Calculated properties

1. Mo2SSe3 (P-6m2): GFN1-xTB (tight binding) (remark: doubtful: it relaxed to a cell whose proportions differ from the given one's by over 8%) calculated band gap 0.37 eV